Simulation summary

r²SCAN+U run on Mg2VO3 [No. 70] finished: theoretical band gap = 2.68 eV
DFT-HSE06 run on clinobarylite (BaBe2Si2O7) finished: theoretical band gap = 7.64 eV
DFT-r2SCAN run on HgTaO3 [No. 98] finished: theoretical band gap = 3.47 eV
DFT-HSE06 run on HfTa2O7 [No. 52] finished: theoretical band gap = 4.51 eV
PBE0 run on NaAlSi8(CN2)6N8 [P2] finished: theoretical band gap = 6.43 eV
r²SCANh run on PX-phase lead titanate finished: theoretical band gap = 3.39 eV
GW (G₀W₀@r²SCAN) run on Si8BC8P [No. 156] finished: theoretical band gap = 1.83 eV
DFT-HSE06 run on Rb2BeI4 [P21/m] finished: theoretical band gap = 4.86 eV
DFT-HSE06 run on InRhTeO6 [P42nm] finished: theoretical band gap = 2.25 eV
DFT-HSE06 run on MgHfSe2 [No. 194] finished: theoretical band gap = 0.64 eV
DFT-HSE06 run on Zr3GeO8 [No. 121] finished: theoretical band gap = 5.77 eV
DFT-HSE06 run on KCu2SiS2F3 [No. 81] finished: theoretical band gap = 2.08 eV
DFT-HSE06 run on TiTaVO6 [No. 102] finished: theoretical band gap = 2.42 eV
DFT-r2SCAN run on ZnBe13S15 [No. 156] finished: theoretical band gap = 0.95 eV
DFT-r2SCAN run on Ta2CdC [No. 194] finished: theoretical band gap = 0.00 eV
DFT-HSE06 run on La2BiV3O12 [No. 15] finished: theoretical band gap = 3.98 eV